Calculated properties

We ran MACE-MPA-0+D3(BJ) (machine-learned potential) on Li2PtBr6 (space group P-31m, #162) and found that its elastic stiffness constant C44 is 0.71 GPa and its polycrystalline Poisson's ratio ν (Hill average) is 0.334.
When a neutral Mg vacancy defect in MgVCo2 (space group P4/mmm, #123) (32-site supercell) is calculated with r2SCAN (remark: doubtful), the D(E) averaged from about 0.4 eV below to about 0.4 eV above EF is 0.610 states/eV per atom, the spin polarisation near the Fermi level is 15.22 %, the total spin moment ms of the cell is 10.16 μB and the max. atomic spin moment ms is 1.117 μB.
When Ta3NbSn2O12 (space group P1, #1) is calculated with MACE-MPA-0 (machine-learned potential), the Voigt–Reuss–Hill shear modulus is 48.29 GPa, the Young's modulus (Voigt–Reuss–Hill average) is 124.0 GPa, the highest Gamma-point phonon wavenumber of the calculated cell is 857.6 cm^-1, the formation energy referenced to the C2/c phases of Ta2SnO6 and Nb2SnO6 is 0.395 meV atom⁻¹, the polycrystalline Poisson's ratio ν (Hill average) is 0.284 and the polycrystalline P-wave velocity is 4.689 km/s.
We ran HSE06 on the (110) surface of CaGaI3 (space group C2/m, #12) (6.5 Å thick) and found that its ionisation energy is 6.5 eV.
We ran PBEsol on CoNi3Cu2 (space group Pmn2_1, #31) (remark: without LO-TO splitting) and found that its top zone-centre optical mode is 299 cm^-1.
We ran LDA on CsKNa2Mg4Bi4 (space group I4mm) (remark: doubtful: the gap is so narrow that the bands may be inverted) and found that its hole eff. mass (directional harmonic avg.) is 0.407 m_e.
When the (11-20) surface of TiSi2C3 (space group P3m1, #156) (7.8 Å thick) is calculated with HSE06 (remark: doubtful: it includes the strain energy of another functional's geometry), the surface formation energy is 2.4 J m⁻².
When a neutral Ni-on-Al antisite defect (next to 6 Al, 2 Co, 2 Ir and 4 Ni) in IrCoNi4Al6 (space group I4mm, #107) (24-site supercell) is calculated with vdW-DF-cx, the D(E) averaged from about 0.4 eV below to about 0.4 eV above EF is 0.600 states/eV per atom.
We ran HSE06 on neutral Li in an interstitial position in HfTi2O6 (space group P1, #1) (pure-element reservoirs, 36-atom supercell) and found that its defect formation energy is -2.4 eV.
When Sc2Co12P7 (space group P-6, #174) is calculated with r2SCAN (remark: doubtful: the average over energy may be far from the value at the Fermi level itself, and can even change the other way), the D(E) averaged from about 0.4 eV below to about 0.4 eV above EF is 0.447 states/eV per atom and the spin polarisation near the Fermi level is 10.66 %.
We ran r2SCAN on Hf3Zr3GaSb2 (space group P-62m, #189) and found that its average volume per atom is 22 Å^3/atom.
We ran HSE06 on the (110) surface of Pd2AuZn (space group Fm-3m, #225) (4.4 Å thick) and found that its work function φ is 5.0 eV.